Calculated properties

GeZr2O6 (C2) was studied in DFT (LDA), where its effective mass of electrons equals 0.67 m₀. H2Mg2SiO5 (Imm2) ((001)-plane biaxial strain: -1%) was studied in SCAN, where its effective mass of electrons equals 0.47 m₀. Within r2SCAN+rVV10, Li2TiWO6 (P4/mmm) is found to have an effective mass of electrons of 0.28 m₀. YScInN3 (I4mm) (+1.5% biaxial strain in the (110) plane) was studied in DFT-PBE (remark: doubtful), where its effective mass of electrons equals 0.31 m₀. PbCdF4 (P4/mmm) (ε_[110] = +3%, uniaxial) was studied in DFT-PBE, where its effective mass of electrons equals 0.51 m₀. Within DFT-r2SCAN, InAl3O6 (R3) is found to have an effective mass of electrons of 0.39 m₀. Within DFT-PBE, Pb3ZrTi2O9 (P4mm) (+2.25% biaxial strain in the (001) plane, other dimensions held) is found to have an effective mass of electrons of 1.05 m₀. Within GLLB-SC, W2Mo2S3Se5 (P3m1) (-2% biaxial strain in the (0001) plane) is found to have an effective mass of electrons of 0.51 m₀.